Simulation summary

We ran optB88-vdW on rev-vdW-DF2 geometries on an ordered monolayer of the thiol C7H8S (R-SH → RS* + ½ H2, R = benzyl) on bare Al(111) (3.63 molecules per nm², 1 per cell) (remark: this kind of calculation missed its lab check; such changes were mostly too negative; noisy by about 0.05 eV; a thicker slab binds a little more weakly) and found that its work function change upon coating is -0.66 eV.
We ran BEEF-vdW on rev-vdW-DF2 geometries on an ordered monolayer of the sulfonic acid C18H38O3S (R-SO3H → RSO3* + ½ H2, R = octadecyl) on clean Au(111) single-crystal surface (molecular coverage 3.43 nm⁻², 1 per periodic cell) (remark: this kind of calculation missed its lab check; such changes were mostly too negative; without the herringbone reconstruction) and found that its work function change upon coating is 0.94 eV.
We ran rev-vdW-DF2 on an ordered monolayer of the thiol C7H8S (R-SH → RS* + ½ H2, R = benzyl) on bare Cu(100) (5.26 molecules per nm², 2 per cell) (remark: this kind of calculation missed its lab check; without the metal adatoms that real thiolates bind; such changes were mostly too negative) and found that its work function change upon coating is -1.19 eV.